Y₄IrPd₃ (P4/mmm) by r2SCAN meta-GGA => interband ε2 (3 eV) 6.4, interband ε2 (5 eV) 10
Ga₄SnO₈ (C2/m) by r2SCAN meta-GGA => hole mass (at 14° from the normal to the ab plane) 2.5 m_e, hole mass (along b) 5.3 m_e, hole mass (at 14° from a) 14 m_e
YAg3Sc2S6 (C2/m) by r2SCAN meta-GGA => mean electron effective mass 1.60 m_e
HfSn₂ (Fddd) by r2SCAN meta-GGA => field gradient Vzz (Hf) -5.93 ×10²¹ V/m², field gradient's asymmetry (Hf) 0.29, quadrupole coupling size (Hf) 483 MHz, highest NQR line (Hf) 103 MHz, field gradient Vzz (Sn) -15.9 ×10²¹ V/m², field gradient's asymmetry (Sn) 0.58
La3BiNSe (P21/m) by r²SCAN+rVV10 => states at Fermi level with spin-orbit coupling 0.49 per eV per atom
BaRh₆As₄ (P-6m2) by r2SCAN meta-GGA => field gradient Vzz (Ba) -1.14 ×10²¹ V/m², field gradient's asymmetry (Ba) 0.00, quadrupole coupling size (Ba) 6.52 MHz, highest NQR line (Ba) 3.26 MHz
Cd₅(AsO₄)₃Cl (P6₃/m) by r2SCAN meta-GGA => energy above hull 0.0 meV/atom, cohesive energy 3.80 eV/atom, density 5.84 g/cm³
La₂Ni₄Ga₃ (Cmce) by r2SCAN meta-GGA => colour CIELAB (L*) 79, colour CIELAB (a*) 1, colour CIELAB (b*) 3, colour CIELAB (C*) 4
Sr3SbAs (P21/c) by r²SCAN+rVV10 => elastic constant (C46) 2.5 GPa
Na₂LiBO₃ (C2) by HSE06 hybrid DFT => computed least direct gap 5.53 eV, computed band gap with spin-orbit coupling 5.44 eV
Pt₆Zn₂B (Fm-3m) by r2SCAN meta-GGA => computed band gap 0.00 eV
RbGdCuTe₃ (Cmcm) by r²SCAN+rVV10 => nearest neighbours (Cu–Te) 2.60 Å, nearest neighbours (Gd–Te) 3.03 Å, nearest neighbours (Rb–Te) 3.61 Å
Mg₄In₂N (I4₁/amd) by r2SCAN meta-GGA => resistivity times mean free path along worst axis 139 ×10⁻¹⁶ Ω m²
TaNbIrPt (Pmmm) by r2SCAN meta-GGA => mean Bader charge (Ta) 1.25 e, mean Bader charge (Nb) 1.16 e, mean Bader charge (Ir) -1.16 e, mean Bader charge (Pt) -1.26 e
Ba₂PdBi₅ (I4mm) by r²SCAN+rVV10 => width of hyperbolic range 0.00 eV, mean interband ε2 from 800 to 2500 nm 43
C₄H₄Li₂O₆ (P2₁/c) by r²SCAN+rVV10 => hole mass (at 24° from [101]) 2.1 m_e, hole mass (along b) 2.6 m_e, hole mass (at 7° from [10−1]) 33 m_e
ScMg₂Ag₃ (P4/mmm) by r2SCAN meta-GGA => volume 18.7 Å³/atom
La₈Cu₇O₁₉ (C2/c) by r2SCAN meta-GGA => net magnetic moment 0.00 μB/atom
Tl₆OSe₂ (C2/m) by r²SCAN+rVV10 => energy above hull 38 meV/atom, cohesive energy 2.96 eV/atom, density 9.28 g/cm³, formation energy with spin-orbit coupling -0.402 eV/atom
C4H7CuNO5 (P21/c) by r²SCAN+rVV10 => Curie Weiss temperature -1.8 K
C13H16AgClN2 (P-1) by r²SCAN+rVV10 shifted to the HSE06 gap => onset of direct absorption at 1 per μm 4.67 eV, computed onset above band gap 0.05 eV, onset of direct absorption at 10 per μm 5.07 eV, direct absorption at 589 nm 0.00 per μm, efficiency of an ideal solar cell 0.5 μm thick by direct absorption 0.0 %
TlBiCdTe3 (P21/m) by r²SCAN+rVV10 => electrons per atom (filled shells, Tl 6s) 1.9, band centre from the valence band top (filled shells, Tl 6s) -4.65 eV, electrons per atom (filled shells, Tl 6p) 1.1, electrons per atom (filled shells, Bi 6s) 2.0, band centre from the valence band top (filled shells, Bi 6s) -10.39 eV, electrons per atom (filled shells, Bi 6p) 2.6
Y₈BiSb₅ (I-4) by r²SCAN+rVV10 => elastic constant (C11) 132 GPa, elastic constant (C12) 37.4 GPa, elastic constant (C13) 36.6 GPa, elastic constant (C33) 133 GPa, elastic constant (C44) 28.9 GPa, elastic constant (C66) 28.1 GPa
PdAg (Fd-3m) by r2SCAN meta-GGA => shear modulus 47.0 GPa, Young's modulus 127 GPa, Poisson ratio 0.35, density 11.2 g/cm³, hydrostatic bulk modulus 143 GPa, universal anisotropy index 1.1